bare Ru(0001), reaction Ru(tmm)(CO)3 → Ru(tmm)(CO)3* (between the inhibitors; Ru(tmm)(CO)3 = tricarbonyl(trimethylenemethane)ruthenium) at a full inhibitor layer of isopropanol (bound by iPrOH → C3H7O* + ½ H2; 3.8 per nm²), 1.57 nm² cell, gas at 10 Pa | transition-state theory on r²SCAN+rVV10 (remark: not checked against measurements; from a constrained structure, not a true saddle; other bonds change too; the top may be a constrained point on the way into the layer; with estimated vibrations) | log10(net TOF / s⁻¹) at 150 °C, without competing reactions -7.1 | log10(net TOF / s⁻¹) at 250 °C, without competing reactions -5.9 | log10(net TOF / s⁻¹) at 350 °C, without competing reactions -5.0
a-HfO2 (6.7 OH nm⁻²) with coadsorbed MoF5* + F* from MoF6 (one surface O abstracted by Mo in the relaxed structure), reaction MoOF5* + H2 → MoHOF4* + HF, 1.19 nm² periodic slab, gas held at 10 Pa | transition-state theory on optB88-vdW//r²SCAN+rVV10 (remark: not checked against measurements; a higher saddle may lie on the way; an unconfirmed saddle; one patch of a glass that a learned potential made; the precursor's own reaction is doubtful; with estimated vibrations) | log10(net TOF / s⁻¹) at 150 °C, without competing reactions -13.6 | log10(net TOF / s⁻¹) at 250 °C, without competing reactions -10.1 | log10(net TOF / s⁻¹) at 350 °C, without competing reactions -7.7 | log10(net TOF / s⁻¹) at 450 °C, without competing reactions -6.0
amorphous Al2O3 with 7.2 OH per nm², reaction OH* + aniline → NHPh* + H2O, 1.11 nm² cell, gas at 10 Pa | transition-state theory on rev-vdW-DF2//r²SCAN+rVV10 (remark: this method missed its lab check on sticking probabilities; one patch of a glass that a learned potential made; the slab has a lower form) | log10(net TOF / s⁻¹) at 150 °C, without competing reactions -4.5 | log10(net TOF / s⁻¹) at 250 °C, without competing reactions -3.3 | log10(net TOF / s⁻¹) at 350 °C, without competing reactions -3.0 | log10(net TOF / s⁻¹) at 450 °C, without competing reactions -2.7
amorphous SiO2 surface bearing 4.1 OH groups per nm², reaction [C7H17NO2Si]H* + MoO2Cl2 → [C7H17NO2Si]MoO2Cl* + HCl at a full inhibitor layer of (3-aminopropyl)triethoxysilane (bound by APTES + H* → SiC7H18NO2* + C2H6O; 1.4 per nm²), 1.45 nm² periodic slab, gas held at 10 Pa | transition-state theory on HSE06-D3(BJ)//r²SCAN+rVV10 (remark: not checked against measurements; one patch of a glass that a learned potential made; the slab has a lower form; with estimated vibrations) | log10(net TOF / s⁻¹) at 250 °C, without competing reactions -2.7 | log10(net TOF / s⁻¹) at 400 °C, without competing reactions -2.1 | log10(net TOF / s⁻¹) at 550 °C, without competing reactions -1.7
amorphous TiO2 surface bearing 4.1 OH groups per nm², reaction O-H* + HfCl4 → O-HfCl3* + HCl at a full inhibitor layer of butanethiol (bound by BuSH + OH* → C4H9S* + H2O; 2.7 per nm²), 1.46 nm² periodic slab, gas held at 10 Pa | transition-state theory on rev-vdW-DF2//r²SCAN+rVV10 (remark: not checked against measurements; an unconfirmed saddle; one patch of a glass that a learned potential made; with estimated vibrations) | log10(net TOF / s⁻¹) at 150 °C, without competing reactions 1.2 | log10(net TOF / s⁻¹) at 250 °C, without competing reactions 3.7 | log10(net TOF / s⁻¹) at 350 °C, without competing reactions 4.0
amorphous Si3N4 with 4.3 NH2 and 4.3 NH per nm², reaction Ru(tmm)(CO)3 → Ru(tmm)(CO)2* + CO (Ru(tmm)(CO)3 = tricarbonyl(trimethylenemethane)ruthenium) at a full inhibitor layer of methanesulfonic acid (bound by MeSO3H + NH2* → CH3SO3* + NH3; 3.4 per nm²), 1.16 nm² cell, gas at 10 Pa | transition-state theory on r²SCAN+rVV10 (remark: not checked against measurements; from a constrained structure, not a true saddle; its edge-sharing tetrahedra may be unusually reactive; one patch of a glass that a learned potential made; the final products' energy is unknown; the slab has a lower form; with estimated vibrations) | log10(net TOF / s⁻¹) at 150 °C, without competing reactions -39.5 | log10(net TOF / s⁻¹) at 250 °C, without competing reactions -32.0 | log10(net TOF / s⁻¹) at 350 °C, without competing reactions -26.8
amorphous WO3 with 4.1 OH per nm² (a model of tungsten's native oxide), reaction Hf(NMe2)4 → HfC8H24N4(H2)* (in which the surface's O-H bond parts, with what it took from the surface in brackets; Hf(NMe2)4 = tetrakis(dimethylamido)hafnium) at a full inhibitor layer of (dimethylamino)trimethylsilane (bound by SiMe3(NMe2) + H* → SiC3H9* + C2H7N; 2.7 per nm²), 1.46 nm² cell, gas at 10 Pa | transition-state theory on r²SCAN+rVV10 (remark: not checked against measurements; a higher saddle may lie on the way; from a constrained structure, not a true saddle; one patch of a glass that a learned potential made; the product can fall back, so it assumes a further step that takes 1 s; with estimated vibrations) | log10(net TOF / s⁻¹) at 150 °C, without competing reactions -35.9 | log10(net TOF / s⁻¹) at 250 °C, without competing reactions -32.6 | log10(net TOF / s⁻¹) at 350 °C, without competing reactions -30.4
Mo (110), bare, reaction MoO2(acac)2 → C10H13MoO6* + H* (by C-H scission; MoO2(acac)2 = bis(acetylacetonato)dioxomolybdenum) at a full inhibitor layer of acetic acid (bound by AcOH → C2H3O* + O* + ½ H2; 3.9 per nm²), less one molecule per cell,, 1.54 nm² periodic slab, gas held at 10 Pa | transition-state theory on rev-vdW-DF2//r²SCAN+rVV10 (remark: not checked against measurements; assumes that the H is carried off; no path to this product was searched; with estimated vibrations) | log10(net TOF / s⁻¹) at 150 °C, without competing reactions 0.3 | log10(net TOF / s⁻¹) at 250 °C, without competing reactions 2.7 | log10(net TOF / s⁻¹) at 350 °C, without competing reactions 3.9